Ni₃Ge (P6₃/mmc), [1-100] axis strained uniaxially by -1.2% / r²SCAN / mean atomic volume 11 Å3/atom